Calculated properties

(110) Tl₂S₂Te surface (Cmc2₁, no. 36), 17.8 Å film by LDA -> ionization energy 4.63 eV
BiSeBr (P3m1, no. 156), nanosheet, 4 layers by rVV10 (remark: doubtful) -> ionization energy 5.06 eV
HfSn4S9Se, sheet by HSE06 -> ionization energy 6.83 eV
Al₃GaP₃As, film with its surfaces parallel to the (11-20) planes, about 10 Å thick (on the ordered crystal's own axes) by r2SCAN -> ionization energy 5.85 eV
(001) PbY₂Te₄ surface (C2/m, no. 12), 20.4 Å film by r2SCAN -> ionization energy 5.63 eV
(110) AuRbC₂ surface (P4/mmm, no. 123), 9.5 Å film by HSE12+SOC -> ionization energy 5.36 eV
(11-20) CuBa₂LiP₂ surface (P-6m2, no. 187), 4.3 Å film by HISS -> ionization energy 2.60 eV
La2Fe2O3S2 (I4/mmm), (100) surface, 5.9 Å film by HSE06 -> ionization energy 3.09 eV
AlInCl₆ (C2, no. 5), nanosheet, 2 layers by r2SCAN+D3(BJ) -> ionization energy 8.30 eV
CaSe2O5 (C2/c), (001) surface, 5.4 Å film by BEEF-vdW -> ionization energy 6.73 eV
BaIrSbO6 (P312), (11-20) surface, 8.0 Å film by BLYP -> ionization energy 4.98 eV
BiSb₃S₃Te₃ (Pm, no. 6), nanosheet, 1 layer by mTASK (remark: doubtful) -> ionization energy 5.22 eV
(100) Bi₂O₂Se surface (C2/c, no. 15), 12.4 Å film by HSE06 -> ionization energy 4.89 eV; vs measured: Bi2O2Se (I4/mmm): ionisation energy 5.1 eV (n-type, valence band level)
(001) NbRhO₄ surface (P2/c, no. 13), 5.1 Å film by r2SCAN+D3(BJ) -> ionization energy 5.95 eV
(010) Cu₂TlCsCl₄ surface (I222, no. 23), 11.9 Å film by LDA -> ionization energy 5.87 eV
YMoO3 (Pnma), (100) surface, 11.8 Å film by HISS (remark: not the ground state) -> ionization energy 4.10 eV